Q: What does r2SCAN+D3(BJ) give for the (110) surface of AgCd (Pm-3m) (4.7 Å film) (remark: doubtful: it includes the strain energy of another functional's geometry)?
A: The surface energy is 1.01 J/m².

Task: estimate the optB86b-vdW result for the (0001) facet of WPb2 intermetallic (P6_222) (film 5.1 angstroms in thickness) (remark: doubtful: it includes the strain energy of another functional's geometry).
Answer: surface energy 0.66 J/m²

Q: What does SCAN give for the (10-10) surface of wurtzite AlSb (P63mc) (7.5 Å film) (remark: doubtful: it includes the strain energy of another functional's geometry)?
A: The surface energy is 0.60 J/m².

Q: What does DFT-PBEsol give for the (1 1 0) facet of NbCo2Al intermetallic (P4/mmm) (film 4.0 angstroms in thickness) (remark: doubtful: it includes the strain energy of another functional's geometry)?
A: The surface energy is 2.49 J/m².

Task: estimate the DFT-PBE result for the (11-20) surface of alpha-LiAlO2 (R-3m) (5.6 Å film).
Answer: surface energy 1.87 J/m²

Q: What does DFT-PBE give for the (0001) facet of Cu3Sn intermetallic (P6_3/mmc) (film 4.3 angstroms in thickness) (remark: doubtful: it includes the strain energy of another functional's geometry)?
A: The surface energy is 1.00 J/m².

Q: What does PET-OMAD-S (machine-learned potential) give for the (0001) facet of In (P6_3/mmc) (film 5.5 angstroms in thickness)?
A: The surface energy is 0.42 J/m².
As measured, In (I4/mmm) has a mean surface energy of 0.674 J/m² (high temperature, near melting point).

Task: estimate the DFT-PBE result for the (1 1 0) facet of NbMo intermetallic (I4_1/amd) (film 4.5 angstroms in thickness) (remark: doubtful: it includes the strain energy of another functional's geometry).
Answer: surface energy 2.66 J/m²

Task: estimate the DFT (LDA) result for the (1 0 0) facet of Si3CGe2 (Imm2) (film 5.5 angstroms in thickness) (remark: doubtful: it includes the strain energy of another functional's geometry).
Answer: surface energy 1.39 J/m²

Q: What does DFT (LDA) give for the (1 0 0) facet of ruthenium boride RuB2 (Pmmn) (film 5.7 angstroms in thickness) (remark: doubtful: it includes the strain energy of another functional's geometry)?
A: The surface energy is 2.96 J/m².

Task: estimate the DFT-PBEsol result for the (0 0 1) facet of β-TaNO (P2_1/c) (film 10.2 angstroms in thickness).
Answer: surface energy 1.89 J/m²

Q: What does PBE+D4 give for the (1 0 1) facet of theta-Al2Cu (I4/mcm) (film 7.5 angstroms in thickness) (remark: doubtful: it includes the strain energy of another functional's geometry)?
A: The surface energy is 1.56 J/m².